{"compound": "MgHgSn2As4", "space_group": "I-4, tetragonal", "system": "missing Hg atom (v_Hg)", "method": "HSE06", "remark": "further charges may be stable", "transition level ε(2-/0) measured from the VBM [eV]": 0.22, "transition level ε(2-/0) measured down from the CBM [eV]": 0.24}